- AgIn2Sn2 (space group I4mm), -2.25% biaxial strain in the (001) plane, other dimensions held: DFT (r2SCAN) (remark: doubtful: this method may have relaxed the cell to another structure than the given one) density of states within about 0.2 eV of the Fermi energy 0.416 states/eV per atom, elastic strain energy 8.825 meV per atom, ⟨σ_∥⟩ (tension positive) -2.579 GPa
- rhombohedral Ga2GeS4 (space group R-3m): r2SCAN+rVV10 (remark: doubtful: it includes the strain energy of another functional's geometry) enthalpy of formation -0.57 eV/atom